DFT results

PbTe (P63/mmc) by WC => conduction-band effective mass 0.15 m₀; vs measured: PbTe (halite, Fm-3m): electron mass 0.21 m_e (density-of-states)
MgPb3S4 (C2/m), +1% biaxial strain in the (001) plane by AK13 => conduction-band effective mass 0.40 m₀
Rb3TcO4 (I-42m), uniaxial [100] strain of -1% by hybrid DFT (HSE06) => conduction-band effective mass 1.45 m₀
ScN (P42/mnm) by DFT (PBEsol) => conduction-band effective mass 0.53 m₀